Computed values

H2 K4 Mn3 O6 (C2, no. 5) was studied in r2SCAN, where its formation energy equals -1.56 eV/atom.
Within r2SCAN+rVV10, Cs4CrSiP4 (C2/m) is found to have a formation energy of -0.57 eV/atom.
Os2 Ti1 Zr1 (Fm-3m, no. 225) was studied in r2SCAN, where its formation energy equals -0.65 eV/atom.
When Cr1 N1 (Fm-3m) is measured, the formation enthalpy is -123.1 kJ/mol (298 K). Cr1 N1 (P63/mmc, no. 194) was studied in r2SCAN, where its formation energy equals -0.84 eV/atom.
Ca1 F6 V2 (Fddd, no. 70) was studied in r2SCAN, where its formation energy equals -3.41 eV/atom.
Within HSE06, Cd2 In1 O6 Ta1 (P21/c, no. 14) is found to have a formation energy of -1.89 eV/atom.
Within PBE, Cs4 Mn1 Se4 Sr1 (I222, no. 23) is found to have a formation energy of -1.17 eV/atom.
Within r2SCAN, B6 Ca2 Rh9 (P6/mmm, no. 191) is found to have a formation energy of -0.59 eV/atom.